Computed values

Compound & Symmetry & Case & Theory & Remark & Result \\
\hline
O vacancy with added H near the amorphous HfO2/amorphous SiO2 interface & - & 2.7 Å into the amorphous HfO2 from interface 1 & r2SCAN & one site in one model; includes a wider rearrangement of the stack; not checked against measurements & binding energy (positive if bound) relative to interstitial H 3.8 Å into the amorphous HfO2 (Fermi level at the CBM of amorphous HfO2) 0.58 eV \\
alpha-Al2O3 & R-3c, No. 167 & carbon–vacancy complex (C_Al–V_Al), charge +2, C1 but nearly C3 symmetry & r2SCAN & the ground state's spin is unsure & mean distance from C to 3 O neighbours (for the defect's C) 1.290 Å; net spin moment 4 μB \\
W(110)-(2×1) with 0.5 ML of O in threefold hollow sites & - & C atom (in C2H5Zn; bonded to 3 H and C) of the adsorbed product of the step ZnEt2 → ZnEt* + Et*, coverage 0.88 per nm² & RPBE ΔSCF on r2SCAN+rVV10 geometries & its lab check passed, but had no case like this; the product may have lower forms & core-level C 1s binding energy (from the Fermi level, calibrated to one measured line) 284.37 eV \\
WS2 & - & primary knock-on tungsten atom, 2H polytype, bonded to 6 S, 150-atom cell at 0 K, at r2SCAN+rVV10's lattice, kicked about 3° off the line of one of its bonds, towards that neighbour, 3° from pointing at a bonded neighbour, 130° from the c axis, on a line that passes 0.1 Å from the S atom 2.4 Å ahead, one trajectory after a recoil of 27.1 eV & r2SCAN molecular dynamics & - & distance of the struck atom from its site (at 93.78 fs) 3.17 Å; distance of the struck atom from its site (at 142.21 fs) 3.83 Å; distance of the struck atom from its site (at 213.3 fs) 4.42 Å; distance of the struck atom from its site (at 316.9 fs) 4.38 Å; distance of the struck atom from its site (at 474.34 fs) 3.81 Å; distance of the struck atom from its site (at 707.9 fs) 3.13 Å \\
Mo2N & I41/amd, No. 141 & magnesium atom occupying a molybdenum lattice site (Mg_Mo) & r2SCAN & - & Bader charge of Mg 1.65 e; magnetic moment of Mg 0 μB; relaxation volume 2.1 Å³; shortest Mg-N distance 2.09 Å \\
H interstitial in amorphous In-Ti-O (In:Ti = 5:1) & - & mean over samples & HISS + transition-state theory with r2SCAN prefactors & a learned potential made the glass; the activation energy is too high, to judge by measurements on In-Ga-Zn oxides & log10 of the defect's diffusivity in cm²/s (at 100 °C, Fermi level at the conduction band minimum, with trapping at charge -1) -19.6; log10 of the defect's diffusivity in cm²/s (at 200 °C, Fermi level at the conduction band minimum, with trapping at charge -1) -15.6; log10 of the defect's diffusivity in cm²/s (at 300 °C, Fermi level at the conduction band minimum, with trapping at charge -1) -13.0; log10 of the defect's diffusivity in cm²/s (at 400 °C, Fermi level at the conduction band minimum, with trapping at charge -1) -11.2 \\
a-SiO2 on a-InGaZnO4 (model 2) & - & O atom (bonded to 1 Ga at 1.97 Å, 2 Zn at 1.99 to 2.04 Å and 1 In at 2.36 Å; 2.9 Å from the defect's centre; 3.3 Å into the amorphous InGaZnO4 from the interface) at Cu on Ga's site with added H (charge -1; 3.7 Å into the amorphous InGaZnO4 from the interface) in a stack & HSE06 & one small model of the interface; includes a wider rearrangement of the stack; a lower structure may be missing & intrinsic-atomic-orbital (IAO) charge of O (ground state) -1.06 e \\
wurtzite GaN co-doped with Zn (16.7% of cation sites) and Zr (16.7% of cation sites) & - & (0001) film at -2% biaxial strain, one quasi-random Ga32Zn8Zr8N48 cell, uniform polarization reversal through the layered hexagonal structure & HSE06 on r2SCAN+rVV10 geometries & - & computed band gap (at the transition state) 2.60 eV \\